First-principles data

hybrid DFT (HSE06) gives an O vacancy with added 2 H near the interface of SiO2 on the polar faces of 4H-SiC (3.1 Å into a-SiO2 from interface 1 (a-SiO2 on Si-face (0001) 4H-SiC)) (remark: one site in one model; shallow levels aren't counted; its depth differs with its charge) a q(EF = E_VBM), 4H-SiC of 2 e and a q(EF = EC), 4H-SiC of 0.00 e.